Computed values

Compound & Space group & System & Theory & Remark & Result & experiment \\
\hline
TaNbCo6 & #187 & neutral Co vacancy (site 2 of 2), 24 atoms/cell & r²SCAN & - & average outward breathing displacement of the defect's nearest neighbours -0.012 Å; largest displacement of a host atom 0.087 Å & - \\
NaLi3S2 & #227 & - & r²SCAN & - & lattice parameter a 11.73 Å & - \\
TaNbN2 & P-3m1 & (10-10) surface, 10.1 Å film & GGA-PBEsol & - & electronic DOS in a window of about ±0.2 eV centered on the Fermi energy 0.357 states/eV per atom & - \\
zinc-blende BP & - & (110) slab, 8.0 Å thick layer & HSE & - & calculated bandgap 1.4 eV & bulk BP (adamantine, F-43m): band gap = 2.0 eV (300 K) \\
Hf3ZrC4 & Pmmm & Sc substituting for Zr, 1 in 4 & PET-MAD-S 1.6 (machine-learned potential) & - & substitution energy E_sub 0.8 eV & - \\
W2SSe3 & P3m1 & neutral Se vacancy (site 1 of 3), 24-atom cell, from the pure elements & r²SCAN+D3(BJ) & - & formation enthalpy 3.2 eV & - \\
Cs2Rb & #69 & (010) slab, 7.5 Å thick layer & GGA-PBEsol & doubtful & electronic DOS in a window of about ±0.2 eV centered on the Fermi energy 1.173 states/eV per atom & - \\
Ni2GeSi & P21/m & Zn substituting for Si, 1 in 8 & PET-OMat-S (machine-learned potential) & - & substitution energy E_sub 0.7 eV & - \\
FeN & - & (110)-oriented film, approx. thickness 9 Å, Ni instead of the outermost Fe & r²SCAN & - & workfunction 5.0 eV & - \\
WMoSe4 & #2 & Sb substituting for Mo, site fraction 1/4 & r²SCAN+rVV10 & - & highest spin moment of any atom 0.335 μ_B & - \\
In2PAs & - & (11-20)-oriented film, roughly 10 Å in thickness, corresponding to a {110} face of the cubic parent & GGA-PBEsol & - & electronic DOS in a window of about ±0.2 eV centered on the Fermi energy 0.551 states/eV per atom & - \\
cubic SnO2 & #205 & Fe substituting for Sn, site fraction 1/8 & GGA-PBE & - & net μ_spin per cell 2 μ_B; highest spin moment of any atom 1.690 μ_B & - \\
Mn2AuAl & #47 & (110) slab, 9.0 Å thick layer & GGA-PBEsol & - & average nearest-neighbour interatomic distance 2.639 Å; separation of the film's two opposite outermost atomic planes 6.888 Å; smallest interatomic separation 2.594 Å & - \\
In3Al2As4Sb & #8 & - & optB88-vdW & doubtful: it includes the strain energy of another functional's geometry & enthalpy of formation -0.3 eV atom⁻¹ & - \\
GaAl2Sb3 & #156 & (11-20) slab, 4.3 Å thick layer & HSE & - & ionization potential 5.4 eV & - \\
MgGeN2 & P3m1 & (11-20) surface, 9.6 Å film & MACE-MPA-0 (machine-learned potential) & - & surface energy σ 1.2 J m⁻² & - \\
ThAgPO & #129 & neutral interstitial F atom, relative to the pure elements, supercell of 32 atoms & PET-MAD-S 1.6 (machine-learned potential) & - & formation enthalpy -2.1 eV & - \\
Nb6C2N & #149 & - & PET-MAD-S 1.6 (machine-learned potential) & - & atomic volume 14 A^3/atom & - \\
CdZn4STe4 & #44 & (100) slab, 6.5 Å thick layer & GGA-PBE & - & E_vac − E_CBM 3.7 eV & - \\
L11 NiCu & - & (10-10) slab, 5.8 Å thick layer & GGA-PBE & - & surface energy σ 1.9 J m⁻² & - \\
CsRbH2 & #166 & (11-20) slab, 4.3 Å thick layer & PBE+D4 & - & ionization potential 3.1 eV & - \\
zinc-blende ScN & #216 & S substituting for N, site fraction 1/16 & GGA-PBE & - & lattice parameter a 4.946 Å; mean dopant–neighbour distance over the 4 closest atoms 2.465 Å; relative change in volume per atom 3.197 % & - \\
NbTiO4 & #119 & - & revPBE & - & electronic DOS in a window of about ±0.2 eV centered on the Fermi energy 0.572 states/eV per atom; spin polarization near EF 77.65 %; highest spin moment of any atom 0.486 μ_B & - \\
Mg2SSe & #156 & (11-20) slab, 10.3 Å thick layer & HSEsol & - & ionization potential 6.9 eV & - \\